Computed values

r²SCANh gives Mg₄TeSe₃ (No. 186) a volume of 27.9 A^3/atom.
r2SCAN predicts that Li5Ba2Zr3N7 (R3m) has a volume of 12.3 A^3/atom.